{"formula": "In₂O₃ in the amorphous phase", "case": "O atom (neighbours In at 2.10 Å (which has 5 O), In at 2.17 Å (5 O), In at 2.27 Å (5 O), In at 2.39 Å (6 O); 2.72 Å from the defect) at an O vacancy (charge 0; the missing O was bonded to 4 In; nearest metals In at 2.0 Å, In at 2.0 Å, In at 2.4 Å, In at 2.7 Å and In at 4.0 Å)", "xc": "r2SCAN ΔSCF", "remark": "not checked against measurements; a learned potential made the glass; it may ionize in a larger cell", "O 1s core-level binding energy shift relative to the O average in the defect-free film [eV]": 0.29}
{"formula": "single Cu atom on freestanding pristine monolayer GaS", "xc": "RPBE on r2SCAN+rVV10 geometries", "remark": "not checked against measurements; may not be converged", "through-sheet diffusion barrier from where the atom lands [eV]": 0.73, "permeation barrier across the sheet, referenced to the lowest-energy site [eV]": 0.82}
{"formula": "amorphous oxide of In and Zn in the atomic ratio 1:5", "case": "O atom (bonded to 1 In and 3 Zn; 3.54 Å from the defect) at an O vacancy (charge +2; the missing O was bonded to 4 Zn; nearest metals Zn at 2.1 Å, Zn at 2.5 Å, Zn at 2.6 Å, Zn at 2.7 Å and Zn at 3.7 Å)", "xc": "r2SCAN meta-GGA", "remark": "not checked against measurements; a learned potential made the glass; includes a lasting rearrangement of the glass; without the cell's charged background, about 0.2 eV higher per unit of positive charge; with the core hole its sign may differ", "initial-state oxygen 1s core-electron binding energy minus its mean value in the film without defects [eV]": 0.00, "ΔEB(O 1s, initial state) with respect to the same site in the defect-free cell [eV]": -0.21}
{"formula": "clean anatase TiO₂(101)", "case": "Cl atom (in Cl3MoO; bonded to Mo; Cl-Mo 2.25 Å) of reacted MoOCl4 (split into Cl3MoO (on O and Ti) and Cl (on Ti)), coverage 0.86 × 10¹⁴ cm⁻²", "xc": "r2SCAN on r2SCAN+rVV10 geometries", "remark": "other products may be lower", "ground-state q_Bader(Cl) [e]": -0.38, "Bader charge of Cl with the core hole (hole charge included) [e]": 0.13, "adsorbate's uptake of Bader electrons in response to core ionisation (overstates the charge transfer)": 0.27}
{"formula": "bare m-HfO₂(1̄11) surface", "case": "surface Hf atom (bonded to 6 O, and to F of the adsorbate; 1.4 Å below the adsorbate-free surface's top heavy atom; one of 2 alike) beside reacted WF6 (split into F5W (on Hf and O) and F (on Hf)), coverage 0.76 × 10¹⁴ cm⁻²", "xc": "r2SCAN on r2SCAN+rVV10 geometries", "remark": "other products may be lower", "ground-state q_Bader(Hf) [e]": 2.65, "Bader charge of Hf with the core hole (hole charge included) [e]": 2.81, "peak-to-peak variation of the initial-state hafnium 4f7/2 shift among like atoms [eV]": 0.24}
{"formula": "3C-SiC", "case": "N_C defect, charge state +1", "xc": "HSE06 hybrid DFT", "nearest-neighbor N–Si distance (4 Si atoms) [angstrom]": 1.90, "N–Si bond-stretching force constant (4 nearest Si neighbours) [eV/Å²]": 4.4}
{"formula": "wurtzite AlN co-doped with 12.5% Mg and 12.5% Zr on the cation sublattice, with the dopants restricted to every other basal plane", "case": "fully relaxed Al₃₆Mg₆Zr₆N₄₈ supercell", "xc": "r2SCAN+rVV10", "remark": "this method missed its lab check", "high-frequency dielectric constant perpendicular to the c axis": 4.80, "ε∞ (E ∥ c)": 4.93}
{"formula": "single gas-phase pair of neutral In and Ta atoms", "case": "lowest electronic state found, relative to the separated-atom limit", "xc": "scalar-relativistic PBE0", "remark": "not checked against measurements", "two-body interaction energy at 0.4 Å separation [eV]": 7957.2, "two-body interaction energy at 0.45 Å separation [eV]": 5481.7, "two-body interaction energy at 0.5 Å separation [eV]": 3881.3, "two-body interaction energy at 0.6 Å separation [eV]": 2101.3, "two-body interaction energy at 0.7 Å separation [eV]": 1202.3, "two-body interaction energy at 0.8 Å separation [eV]": 704.8}
{"formula": "polar orthorhombic (Pca21) Hf0.5Zr0.5O2 with B on 12.5% of the cation sites and compensating vacancies on 3.12% of the O sites", "case": "stress-free, one quasi-random Hf14Zr14B4O62 cell, single domain, axis 1 the long one and 3 along the polarization as counted from fluorite", "xc": "DFT (PBEsol)", "remark": "not checked against measurements", "piezoelectric strain coefficient d33 [pm/V]": -1.6, "piezoelectric strain coefficient d31 [pm/V]": -3.4, "piezoelectric strain coefficient d32 [pm/V]": -1.0, "piezoelectric strain coefficient d15 [pm/V]": -3.4, "piezoelectric strain coefficient d24 [pm/V]": 5.4, "d33,f piezo coefficient of a clamped thin film (c-axis direction) [pm/V]": -2.84}
{"formula": "substitutional nitrogen impurity (N_O) in amorphous In-Ga-Zn-O of composition In:Ga:Zn = 1:1:2", "case": "site: O, original coordination: 2 Zn (1.97, 2.07 Å) + 2 In (2.13, 2.29 Å), Fermi level: CBM, reference states: ½N₂ and ½O₂", "xc": "HSE06 hybrid DFT", "remark": "a learned potential made the glass; not checked against measurements, and a related check on crystals missed; one site in one model", "formation energy in charge state +1 [eV]": 6.00, "formation energy in charge state -1 [eV]": 3.86}
{"formula": "gaseous SeF4", "case": "name: selenium tetrafluoride", "xc": "ωB97M-V//ωB97X-D3(BJ)", "AEA [eV]": 2.27}
{"formula": "amorphous Si3N4 with 4.3 NH2 and 4.3 NH per nm²", "case": "reaction [C5H7O2]* + Ru(tmm)(CO)3 → [C5H7O2]Ru(tmm)(CO)2* + CO (Ru(tmm)(CO)3 = tricarbonyl(trimethylenemethane)ruthenium) at a full inhibitor layer of acetylacetone (enol) (bound by Hacac + NH2* → C5H7O2* + NH3; 3.4 per nm²), 1.16 nm² cell", "xc": "HSE06-D3(BJ)//r2SCAN+rVV10", "remark": "not checked against measurements; from a constrained structure, not a true saddle; its edge-sharing tetrahedra may be unusually reactive; one patch of a glass that a learned potential made; the slab has a lower form", "ETS relative to the separated reactants [eV]": 1.48, "energy barrier with respect to the adsorbed state [eV]": 1.98}
{"formula": "gas-phase dissociative electron attachment e⁻ + AlH2Et → AlHEt + H⁻", "xc": "PBE0-D3(BJ)//ωB97X-D3(BJ)", "remark": "not checked against measurements", "0 K thermochemical threshold energy [eV]": 2.79}
{"formula": "Cu₄La₃P₄O₂", "sg": "I4/mmm", "case": "geometry optimized at the r²SCAN level", "xc": "LAK", "Sharvin conductance per unit area through the (001) plane [×10¹⁵ S/m²]": 0.0589, "Sharvin conductance per unit area through the (100) plane [×10¹⁵ S/m²]": 0.280, "Sharvin conductance per unit area through the (110) plane [×10¹⁵ S/m²]": 0.243, "Sharvin conductance per unit area through the (101) plane [×10¹⁵ S/m²]": 0.278, "Sharvin conductance per unit area through the (111) plane [×10¹⁵ S/m²]": 0.243}
{"formula": "gaseous BHCl2", "xc": "PBE0-D3(BJ)", "central-atom-to-ligand B-H distance [angstrom]": 1.186, "central-atom-to-ligand B-Cl distance [angstrom]": 1.734, "q_IAO of the central B [e]": 0.07, "q_Bader(B), central atom [e]": 2.01}
{"formula": "the aqueous cleavage of the Ge-N bond of Ge(OH)3-NH2 (a cluster model of the oxidised surface of a nitride of Ge) by HF", "case": "3 further explicit waters, etchant at 1 mol/L, associative path", "xc": "r2SCAN-D4/SMD//B3LYP-D4", "remark": "this method missed its lab check", "G(reactant complex) − G(separated reactants) at 25 °C [kJ mol⁻¹]": -10.1, "Gibbs free energy of the first transition state (Ge-F bond formation) relative to the separated reactants at 25 °C [kJ mol⁻¹]": -0.8, "Gibbs energy of the addition intermediate at 25 °C measured from the isolated reactants [kJ mol⁻¹]": -48.9, "relative Gibbs energy of the post-reaction complex (25 °C, separated reactants as zero) [kJ mol⁻¹]": -54.4}